PaKSe2S [P4/mmm]; r2SCAN+rVV10; mn* parallel to the (001) plane: 5.8 mₑ; c-axis electron effective mass: 3.4 mₑ
Ga4HgP4Se [R3m]; r2SCAN meta-GGA; mn* parallel to the (001) plane: 0.13 mₑ; c-axis electron effective mass: 0.10 mₑ
LiNiIrF6 [P42nm]; r2SCAN+U; mn* parallel to the (001) plane: 15 mₑ; c-axis electron effective mass: 11 mₑ
VMgF6 [P-1]; r2SCAN+U; effective electron mass at 21° to the b* axis: 15 mₑ; me* (3° from [10−1]): 22 mₑ; me* (2° from [111]): 36 mₑ
FeSm2LiO6 [R-3]; r2SCAN+U; mn* parallel to the (001) plane: 5.1 mₑ; c-axis electron effective mass: 2.0 mₑ
PuIBrF [R3m]; r2SCAN+rVV10; mn* parallel to the (001) plane: 14 mₑ
NiZnF5 [P21/c]; r2SCAN+U; mn* at 23° to the bc-plane normal: 1.9 mₑ; me*[010]: 2.5 mₑ
Al2BeS4 [I-4]; r2SCAN meta-GGA; mn* parallel to the (001) plane: 0.34 mₑ; c-axis electron effective mass: 0.66 mₑ
BeHgS2 [P-4m2]; r2SCAN meta-GGA; mn* parallel to the (001) plane: 0.19 mₑ; c-axis electron effective mass: 0.25 mₑ
ZnScGaO4 [R3m]; r2SCAN meta-GGA; mn* parallel to the (001) plane: 0.36 mₑ; c-axis electron effective mass: 0.40 mₑ
SnRhSr2O6 [P21/c]; r2SCAN meta-GGA; effective mass of electrons at an angle of 4° to the crystallographic c axis: 3.1 mₑ; mn* at 4° to the bc-plane normal: 6.8 mₑ; me*[010]: 8.2 mₑ
C6H8CuN10O2 [P21/c]; r2SCAN+rVV10; effective mass of electrons at an angle of 5° to the crystallographic c axis: 11 mₑ; me*[010]: 12 mₑ; mn* at 5° to the bc-plane normal: 30 mₑ
NpFeCd2O6 [P-1]; r2SCAN+U; electron effective mass in a direction tilted 18 degrees from the a axis: 3.7 mₑ; me* (19° from [110]): 4.2 mₑ; electron effective mass in a direction tilted 15 degrees from the perpendicular to the ab plane: 4.4 mₑ
RuRbCs2O4 [C2]; r2SCAN meta-GGA; electron effective mass in a direction tilted 3 degrees from the perpendicular to the ab plane: 3.7 mₑ; me*[010]: 7.7 mₑ; electron effective mass in a direction tilted 3 degrees from the a axis: 11 mₑ
RuNdBa2O6 [C2/m]; r2SCAN meta-GGA; electron effective mass m* parallel to the reciprocal axis a*: 0.59 mₑ; c-axis electron effective mass: 1.1 mₑ; me*[010]: 1.2 mₑ
PdYCeSe3 [Cmcm]; r2SCAN meta-GGA; electron effective mass me* along the a direction: 0.89 mₑ; c-axis electron effective mass: 5.4 mₑ; me*[010]: 26 mₑ
Mo4Nd2TlLiO16 [C2/c]; r2SCAN meta-GGA; me*[010]: 8.5 mₑ; electron effective mass in a direction tilted 9 degrees from the a axis: 15 mₑ; electron effective mass in a direction tilted 9 degrees from the perpendicular to the ab plane: 30 mₑ
AgPd2F6 [P42/mnm]; r2SCAN meta-GGA; mn* parallel to the (001) plane: 1.2 mₑ; c-axis electron effective mass: 5.4 mₑ
Pt2TlSe3 [P-3m1]; r2SCAN meta-GGA; mn* parallel to the (001) plane: 0.35 mₑ; c-axis electron effective mass: 0.53 mₑ
Tm2NdTl3Se6 [C2/m]; r2SCAN+rVV10; electron effective mass in a direction tilted 2 degrees from the a axis: 0.49 mₑ; me*[010]: 0.67 mₑ; electron effective mass in a direction tilted 2 degrees from the perpendicular to the ab plane: 2.3 mₑ
HfPbCa2O6 [P21/c]; r2SCAN meta-GGA; me*[010]: 0.54 mₑ; electron effective mass in a direction tilted 14 degrees from the perpendicular to the ab plane: 0.55 mₑ; electron effective mass in a direction tilted 14 degrees from the a axis: 0.76 mₑ
TmTbGeI2 [P3m1]; r2SCAN+rVV10; mn* parallel to the (001) plane: 0.23 mₑ; c-axis electron effective mass: 1.3 mₑ
RhLiGeO4 [Imma]; r2SCAN meta-GGA; c-axis electron effective mass: 0.68 mₑ; electron effective mass me* along the a direction: 0.90 mₑ; me*[010]: 1.0 mₑ
MnNa3H7 [Fmm2]; r2SCAN meta-GGA; c-axis electron effective mass: 1.2 mₑ; me*[010]: 1.3 mₑ
W2CrTeO12 [P1]; r2SCAN meta-GGA; effective electron mass along a direction 10° from [010]: 2.2 mₑ; electron effective mass in a direction tilted 10 degrees from the a axis: 3.9 mₑ; electron effective mass in a direction tilted 7 degrees from the perpendicular to the ab plane: 18 mₑ
AlMnO3 [P-1]; r2SCAN+U; effective mass of electrons at an angle of 8° to the crystallographic c axis: 4.0 mₑ; me* (14° from [11−1]): 7.8 mₑ
TbCe2Rb3S6 [C2/m]; r2SCAN+rVV10; electron effective mass in a direction tilted 3 degrees from the perpendicular to the ab plane: 0.92 mₑ; electron mass transverse to that direction: 1.1 mₑ
Ni(NH3)4(SCN)2 [C2/m]; r2SCAN+rVV10; me*[010]: 4.5 mₑ; me* (11° from [10−1]): 4.6 mₑ; me* (25° from [101]): 8.1 mₑ
RbMgMnCl6 [C2]; r2SCAN+U+rVV10; me*[010]: 6.1 mₑ; me* (2° from [101]): 8.6 mₑ; me* (4° from [10−1]): 34 mₑ
NpAgTlCl6 [P-31c]; r2SCAN+rVV10; mn* parallel to the (001) plane: 32 mₑ; c-axis electron effective mass: 28 mₑ
ordered La2Se2.5S0.5 [Immm]; r2SCAN+rVV10; me*[010]: 0.33 mₑ; electron effective mass me* along the a direction: 0.33 mₑ
C12H14N4O4Zn [C2/c]; r2SCAN+rVV10; electron effective mass in a direction tilted 6 degrees from the perpendicular to the ab plane: 4.2 mₑ; me*[010]: 9.8 mₑ; electron effective mass in a direction tilted 6 degrees from the a axis: 12 mₑ